Computed values

According to r2SCAN+U+rVV10, VHBr4 [C2/c] has an atomic volume of 28.7 Å³ per atom.
At the r2SCAN+rVV10 level, BaLaSe2 [R-3m] shows a reflection dip wavelength λ_dip of 530 nm and a reflectivity at the dip of 6 %.
At the r2SCAN+rVV10 level, Nd3Bi7 [Immm] shows a Nd 5d contribution to N(EF) in states per eV per Nd atom of 0.40, a Bi 6s contribution to N(EF) in states per eV per Bi atom of 0.034 and a Bi 6p contribution to N(EF) in states per eV per Bi atom of 0.53.
At the r2SCAN level, KSr2PuO6 [P21/c] shows an energy above hull (E_hull) of 0.0 meV atom⁻¹, an E_coh of 5.24 eV/atom, a density of 5.64 g/cm^3 and a formation energy per atom including spin-orbit coupling of -2.831 eV/atom.
At the r2SCAN level, Zr2Co3Zn [R-3m] shows a logarithmic derivative of the magnetic moment with respect to volume of 1.56 and an inverse volume compressibility of 134 GPa.
According to r2SCAN+rVV10, C17H16O4 [P1] has a number of electrons in occupied 2p states per C atom of 2.7, a barycentre of the filled part of the C 2p band referenced to the valence band edge Ev of -5.65 eV, a number of electrons in occupied 1s states per H atom of 0.7, a barycentre of the filled part of the H 1s band referenced to the valence band edge Ev of -6.10 eV, a number of electrons in occupied 2p states per O atom of 4.2 and a barycentre of the filled part of the O 2p band referenced to the valence band edge Ev of -5.07 eV.
At the r2SCAN level, Zr5Si2P2 [Cmce] shows an electric field gradient Vzz at Si of 2.33 ×10²¹ V/m², a silicon electric field gradient (EFG) asymmetry parameter of 0.42, an electric field gradient Vzz at P of 1.47 ×10²¹ V/m² and a phosphorus electric field gradient (EFG) asymmetry parameter of 0.93.
At the r2SCAN level, LaPdCuGe2 [P4/nmm] shows a real part of the dielectric function at 633 nm of -1.3 and an imaginary part of the dielectric function at 633 nm of 14.